crystal  system  method  remark  result
a-InGaZnO4 at a low density of 5.24 g/cm³  O atom (bonded to 1 In, 1 Ga and 2 Zn; to 1 In, 1 Ga and 1 Zn without the defect; 2.00 Å from the defect) at an O vacancy (charge +2; the missing O was bonded to 1 In, 1 Ga and 1 Zn; nearest metals In at 1.8 Å, Zn at 2.1 Å, Ga at 2.5 Å, Zn at 2.8 Å and Zn at 3.1 Å)  HSE06 on r2SCAN geometries  such values missed their lab check; a learned potential made the glass; includes a lasting rearrangement of the glass; the sign means little, as η is near 1  quadrupole coupling C_Q of ¹⁷O -3.58 MHz
polar orthorhombic (Pca21) Hf0.5Zr0.5O2 with Lu on 6.25% of the cation sites and compensating vacancies on 1.56% of the O sites  stress-free, one quasi-random Hf15Zr15Lu2O63 cell, uniform polarization reversal through the tetragonal structure  r2SCAN meta-GGA  not checked against measurements  switching barrier 46.6 meV per formula unit; energy of the reversed state relative to the start, with the dopants left in place 10.8 meV per formula unit; spontaneous polarization (half the charge switched along c) 47.8 μC/cm²
amorphous mixed oxide of indium, gallium and zinc in the atomic proportions 4:1:1  O atom (neighbours In at 2.06 Å (which has 5 O), In at 2.11 Å (5 O), In at 2.12 Å (5 O); 2.57 Å from the defect) at an O vacancy holding one H (charge +1; as H on metal; the missing O was bonded to 2 In and 2 Ga; nearest metals Ga at 1.8 Å, Ga at 2.0 Å, In at 2.3 Å, In at 2.4 Å and Ga at 3.4 Å)  HSE06 on r2SCAN geometries  such values missed their lab check; a learned potential made the glass  quadrupole coupling C_Q of ¹⁷O 4.94 MHz; field-gradient asymmetry η 0.29
amorphous In-Ga oxide (In:Ga = 3:1)  O atom (bonded to 2 In and 1 Ga; 2.53 Å from the defect) at interstitial H (charge -1; as a hydroxyl; nearest metals In at 2.6 Å, In at 2.6 Å, In at 3.2 Å, Ga at 3.2 Å and In at 3.3 Å)  r2SCAN meta-GGA  such values missed their lab check; a learned potential made the glass; it may ionize in a larger cell; metals trap two of the electrons, and in HSE06 such forms are almost never as stable as charge +1; the sign means little, as η is near 1  quadrupole coupling C_Q of ¹⁷O 4.28 MHz; field-gradient asymmetry η 0.93
gas-phase conversion of SiCl4 to SiCl3I via protonolysis by HI with release of HCl  -  transition-state theory with Eckart tunneling on ωB97M-V//ωB97X-D3(BJ)  this method missed its lab check on rates  log10 of the rate constant in cm³ molecule⁻¹ s⁻¹ (100 °C, high-pressure limit) -39.0; log10 of the rate constant in cm³ molecule⁻¹ s⁻¹ (200 °C, high-pressure limit) -33.4; log10 of the rate constant in cm³ molecule⁻¹ s⁻¹ (300 °C, high-pressure limit) -29.8; log10 of the rate constant in cm³ molecule⁻¹ s⁻¹ (400 °C, high-pressure limit) -27.2
amorphous mixed oxide of indium, gallium and zinc in the atomic proportions 1:4:1  O atom (of a hydroxyl; neighbours Ga at 1.86 Å (which has 4 O), Zn at 2.02 Å (5 O); H at 0.969 Å; 0.97 Å from the defect) at interstitial H (charge +1; as a hydroxyl; nearest metals Ga at 2.3 Å, Zn at 2.5 Å, Ga at 2.5 Å, Ga at 2.5 Å and Zn at 2.8 Å)  r2SCAN meta-GGA  such values missed their lab check; a learned potential made the glass  quadrupole coupling C_Q of ¹⁷O 7.33 MHz; field-gradient asymmetry η 0.78
bare (110) face of tungsten  reaction Mo(NtBu)2(NMe2)2 → Mo(NtBu)2(NMe2)* + NMe2* (Mo(NtBu)2(NMe2)2 = bis(tert-butylimido)bis(dimethylamido)molybdenum) at a full inhibitor layer of (dimethylamino)trimethylsilane (bound by SiMe3(NMe2) → SiC5H14N* + ½ H2; 2.0 per nm²), 1.48 nm² cell  rev-vdW-DF2//r2SCAN+rVV10  not checked against measurements; a product has no bond to the surface, and might desorb; the inhibitors move aside, over an unknown barrier  reaction energy (from the separated reactants to the adsorbed products) 0.43 eV
the reaction chd* → cyclo[CH2CHCHCHCHCH]* + H* on Ru(10-15)  chd: 1,3-cyclohexadiene  harmonic transition-state theory on optB88-vdW//rev-vdW-DF2  the same calculation in rev-vdW-DF2 missed its lab check on barriers  log10 of the forward rate constant in s⁻¹ (200 °C) 10.4; log10 of the forward rate constant in s⁻¹ (300 °C) 10.8; log10 of the forward rate constant in s⁻¹ (400 °C) 11.1; log10 of the backward rate constant in s⁻¹ (300 °C, per site at unit coverages) 6.5; log10 of the reaction probability per collision from the gas (300 °C) 0.0